Calculated properties

| crystal | symmetry | system | theory | remark | result |
|---|---|---|---|---|---|
| nickel sulfide (Ni₅S₈) | C2/m, #12 | - | DFT (LDA) | - | density of states within about 0.4 eV of the Fermi energy 0.580 states/eV per atom |
| intermetallic Co₂Ni₅Al₇ | P2/m, #10 | +2.4% biaxial strain in the (010) plane | DFT (LDA) | - | length of lattice vector a 6.494 Å; cell parameter along the b axis 2.733 Å; c-axis lattice parameter 9.217 Å; ρ 6.157 g/cm³; average distance from each atom to its closest neighbor 2.459 Å; shortest center-to-vertex distance in the Al coordination polyhedron 2.445 Å |
| intermetallic CuCd₃ | Pm3̄m, #221 | - | PET-OMat-S (machine-learned potential) | - | B_0 68 GPa |
| GeSSe | P3m1, #156 | - | MACE-MPA-0+D3(BJ) (machine-learned potential) | - | shear modulus (VRH average) 18.82 GPa; E_Hill 49.36 GPa; C11 127.4 GPa; C12 53.94 GPa; C13 13.73 GPa; C33 44.82 GPa |
| R-Nb₂O₅ | C2/m, #12 | +1% uniaxial strain along [100] | DFT (PBEsol) | - | harmonic average of the effective mass of holes over crystal directions 1.944 m_0; E_strained − E_unstrained 0.785 meV atom⁻¹; axial stress under uniaxial loading (tensile positive) 1.928 GPa |
| SnMg₂SiN₄ | I4̄, #82 | +1.5% biaxial strain in the (100) plane | DFT (PBEsol) | - | c-axis lattice parameter 8.930 Å; ρ 4.219 g/cm³; average distance from each atom to its closest neighbor 1.892 Å; shortest center-to-vertex distance in the Sn coordination polyhedron 2.069 Å; maximum first-shell bond length around tin 2.074 Å; strain perpendicular to the (100) plane -1.603 % |
| indium aluminum antimonide (InAlSb₂) | P4̄m2, #115 | -2.25% biaxial strain in the (001) plane, other dimensions held | MACE-MPA-0 (machine-learned potential) | without LO-TO splitting | highest Γ-point phonon frequency 299 cm⁻¹ |
| TaWCr2P4 | Amm2 | at 6 GPa | DFT (PBEsol) | - | volume 13.1 A^3/atom |
| gallium aluminum nitride (GaAl₃N₄) | P3m1, #156 | - | DFT (PBEsol) | - | ε_s 9.0 |
| CaAs₂O₆ | P3̄1m, #162 | - | DFT (r2SCAN) | - | shear modulus (VRH average) 74.90 GPa; E_Hill 189.6 GPa; C11 332.7 GPa; C12 127.1 GPa; C13 59.61 GPa |
| FeSi-type RuGe | - | - | LAK | - | E_form -0.28 eV/atom |
| CoPtPdNi | Pm | +1% biaxial strain in the (001) plane, other dimensions held | EAM (force field) | - | E_strained − E_unstrained 3.476 meV atom⁻¹; mean in-plane normal stress in the tension-positive convention 4.240 GPa |